Simulation summary

Calculations on CsCuO₈S₂ [No. 2] with r2SCAN yield a volume per atom of 15.1 Å^3/atom.
With r2SCAN, we obtain for La7Bi [Fm-3m] a CIELAB lightness of 87, a CIELAB a* of -4, a CIE b* of 7 and a CIELAB chroma C* of 8.
With r2SCAN+rVV10, we obtain for BeCd₄Se₅ [No. 82] an electron effective mass for density of states calculations of 0.13 m_0, an effective density of states in the conduction band at room temperature of 1.2e+18 cm^-3, an energy distance from the lowest conduction band to the next of 2.95 eV, an effective mass of a hole (m*h) of 0.81 m_0, a m*_DOS,h of 2.0 m_0 and a Nv at room temperature of 7.1e+19 cm^-3.
With r2SCAN, we obtain for Nb3FeRu2 [Cmmm] a mean net atomic charge of Nb from Bader analysis of 1.00 e, a mean net atomic charge of Fe from Bader analysis of -0.52 e and a mean net atomic charge of Ru from Bader analysis of -1.23 e.
With r2SCAN, we obtain for TbNi2B2 [C2/c] a mean net atomic charge of Tb from Bader analysis of 1.65 e, a mean net atomic charge of Ni from Bader analysis of -0.30 e and a mean net atomic charge of B from Bader analysis of -0.53 e.
Calculations on NaNpO₄Rb [No. 107] with r2SCAN yield a minimum neptunium–oxygen bond distance d_min of 1.88 angstrom, a minimum sodium–oxygen bond distance d_min of 2.56 angstrom and a minimum rubidium–oxygen bond distance d_min of 2.74 angstrom.
Calculations on Rb₅Se₃ [No. 87] with r2SCAN+rVV10 yield an energy above hull (E_hull) of 0.0 meV per atom, a cohesive energy per atom of 2.77 eV/atom and a density ρ of 3.93 g cm⁻³.
With r2SCAN, we obtain for Co₂Hf₃Si₃ [No. 63] an abs(m_spin) on Co (SOC) of 0.69 μB and a net μ_spin (SOC) of 1.37 μB per formula unit.
Calculations on IrLa₆Pt₂Rh [No. 146] with r2SCAN yield a real part ε1 of the complex permittivity for 633 nm light of -0.34 and an imaginary part of the dielectric function at 633 nm of 14.
Calculations on C₁₆H₁₄CdN₂O₆ [No. 15] with r2SCAN+rVV10 yield an elastic stiffness C46 of 1.3 GPa.
Calculations on CaMnGe2O7 [C2] with r2SCAN+U yield a me* of 1.40 m_0.
Calculations on Li2NpBr6 [P-31c] with r2SCAN+rVV10 yield an energy above hull (E_hull) of 0.0 meV per atom, a cohesive energy per atom of 3.59 eV/atom, a density ρ of 4.79 g cm⁻³ and an E_form (SOC) of -1.691 eV/atom.
With r2SCAN, we obtain for RuTc₃ [No. 194] a mean net atomic charge of Tc from Bader analysis of 0.12 e and a mean net atomic charge of Ru from Bader analysis of -0.36 e.
With r2SCAN+U, we obtain for BaDy₂NiO₅ [No. 71] a ΔEf of -3.16 eV/atom.
Calculations on Au₂CaGa₄Pt [No. 166] with r2SCAN yield a ΔEf of -0.50 eV/atom.
With HSE06, we obtain for CoNiO₆Sr₂ [No. 139] a calculated energy gap for one spin direction of 1.99 eV.
Calculations on Ti3NSe3 [P21/m] with r2SCAN yield a minimum titanium–nitrogen bond distance d_min of 2.04 angstrom and a minimum titanium–selenium bond distance d_min of 2.47 angstrom.
Calculations on Li₃Sn₄Zn₂ [No. 194] with r2SCAN yield an elastic stiffness C11 of 91.1 GPa, an elastic stiffness C12 of 33.3 GPa, an elastic stiffness C13 of 18.0 GPa, an elastic stiffness C33 of 94.3 GPa and an elastic stiffness C44 of 26.4 GPa.
With r2SCAN, we obtain for FeCo4Al5 [P4/mmm] a volume per atom of 11.6 Å^3/atom.
Calculations on CuY₈ [No. 189] with r2SCAN yield a bulk modulus K of 44 GPa.
Calculations on Cl₆In₂SnTl₂ [No. 12] with r2SCAN+rVV10 yield an electron effective mass for density of states calculations of 0.47 m_0, an effective density of states in the conduction band at room temperature of 8e+18 cm^-3, an energy distance from the lowest conduction band to the next of 0.80 eV, an effective mass of a hole (m*h) of 1.3 m_0, a m*_DOS,h of 2.7 m_0 and a Nv at room temperature of 1.1e+20 cm^-3.
With r2SCAN+rVV10 shifted to the HSE06 gap, we obtain for MgRb₂SnTe₄ [No. 121] a calculated blueshift of the absorption onset from the bandgap of 0.71 eV, a direct absorption edge (α = 10 μm⁻¹) of 2.67 eV, an α at 589 nm (direct transitions only) of 0.012 per μm and a η_max of an ideal 0.5 μm thick solar cell (direct transitions only) of 9.9 %.
Calculations on Sr3MgPd8 [R3m] with r2SCAN yield a real part ε1 of the complex permittivity for 633 nm light of -6.1 and an imaginary part of the dielectric function at 633 nm of 17.
With r2SCAN, we obtain for Ag₅Mg₇Sr [No. 44] a shortest Ag–Ag bond length of 2.81 angstrom, a minimum magnesium–silver bond distance d_min of 2.82 angstrom, a shortest Mg–Mg bond length of 2.99 angstrom and a minimum strontium–magnesium bond distance d_min of 3.32 angstrom.